Computed values

Q: What does r2SCAN+rVV10//rev-vdW-DF2 give for RuF₄ on Al-terminated RuAl(100) with 4.7 I atoms per nm² preadsorbed (simulation cell of 1.07 nm² in the surface plane) (remark: the same calculation in rev-vdW-DF2 missed its lab check on clean surfaces)?
A: The E$_{ads}$ (negative if bound) is -7.14 eV and the change in E$_{ads}$ with respect to the pristine surface (positive = less strongly bound) is 1.35 eV.

Q: What does r2SCAN+rVV10 give for a C atom (bonded to 2 H, C and S) of intact adsorbed BuSH on clean Ru(0001) (coverage 0.99 per nm²) (remark: at best metastable, as a reacted form is lower)?
A: The bond length d(C-H) is 1.09 Å, the bonded C–C distance is 1.52 Å, the bond length d(C-S) is 1.85 Å and the z − z(top heavy atom of the adsorbate-free surface) is 3.2 Å.

Task: estimate the r2SCAN meta-GGA result for a Ga atom (bonded to 4 O; 3.90 Å from the defect) at interstitial H (charge -1; as a hydroxyl; nearest metals Ga at 2.5 Å, Zn at 2.5 Å, In at 2.6 Å, In at 2.6 Å and Zn at 3.3 Å) in amorphous InGaZnO$_{4}$ generated with a cooling rate of 3 K/ps (remark: such values missed their lab check; a learned potential made the glass; it may ionize in a larger cell; metals trap two of the electrons, and in HSE06 such forms are almost never as stable as charge +1).
Answer: quadrupole interaction constant C_Q of the ⁷¹Ga nucleus 18.0 MHz and η$_{Q}$ 0.83

Q: What does CCSD(T)//ωB97X-D3(BJ) give for the electron-induced loss of a singly charged chlorine cation from gas-phase ZrCl$_{3}$(NH$_{2}$) leaving neutral ZrCl$_{2}$(NH$_{2}$) and 2 free electrons (remark: not checked against measurements)?
A: The thermochemical threshold at 0 K is 17.85 eV.

Q: What does HSE06 on r2SCAN geometries give for an O atom (bonded to 3 In; 3.04 Å from the defect) at an O vacancy holding one H (charge -1; as H on metal; the missing O was bonded to 4 In; nearest metals In at 1.7 Å, In at 1.9 Å, In at 2.2 Å, In at 3.1 Å and In at 3.7 Å) in a-InGaZnO (In:Ga:Zn = 10:1:1) (remark: such values missed their lab check; a learned potential made the glass; it may ionize in a larger cell; metals trap two of the electrons, and in HSE06 such forms are almost never as stable as charge +1)?
A: The ¹⁷O quadrupolar coupling constant C_Q is -4.38 MHz.

Task: estimate the scalar-relativistic Hartree-Fock result for a two-atom system of uncharged Zr and Lu in free space (lowest electronic state found, spin-unrestricted) (remark: unlike r2SCAN's).
Answer: net number of unpaired electrons at 1 Å 3, net number of unpaired electrons at 1.4 Å 5, net number of unpaired electrons at 1.5 Å 5, net number of unpaired electrons at 1.6 Å 5, net number of unpaired electrons at 1.8 Å 5 and net number of unpaired electrons at 2 Å 5

Task: estimate the r2SCAN-D4//ωB97X-D3(BJ) result for gaseous Zn(OH)(Me-amd) (name: (N,N'-dimethylacetamidinato)(hydroxo)zinc) (remark: not checked against measurements; the ion is at best metastable).
Answer: vertical detachment energy (VDE) of the anion 0.78 eV

Task: estimate the rev-vdW-DF2 on r2SCAN+rVV10 geometries result for Pd adatom on a free-standing h-BN monolayer with a 21.8° 5-7 grain boundary with N-N bonds (remark: not checked against measurements).
Answer: energy barrier for penetration through the sheet from above, measured from the landing site 2.96 eV and through-sheet diffusion barrier from below, starting at the landing site 2.94 eV